{"formula": "gold cluster (n = 4) on a bare AlN(10-10) substrate", "case": "lowest-energy 3D or upright configuration", "xc": "r2SCAN+rVV10", "smallest Au-Au separation within the cluster [Å]": 2.53, "shortest interatomic distance to N in the surface [Å]": 2.07, "net Bader charge of the cluster [e]": -0.79, "net Hirshfeld spin moment of the cluster [μB]": 0.0, "cluster–support adhesion energy, E_adh (gas-phase cluster fixed in the adsorbed geometry as reference, positive for binding) [eV]": 5.85}
{"formula": "Au4 cluster adsorbed on the bare WC(0001) surface with W termination", "case": "lowest-energy 3D or upright configuration", "xc": "r2SCAN+rVV10", "smallest Au-Au separation within the cluster [Å]": 2.72, "shortest interatomic distance to W in the surface [Å]": 2.72, "net Bader charge of the cluster [e]": -1.60, "net Hirshfeld spin moment of the cluster [μB]": 0.0, "cluster–support adhesion energy, E_adh (gas-phase cluster fixed in the adsorbed geometry as reference, positive for binding) [eV]": 10.63}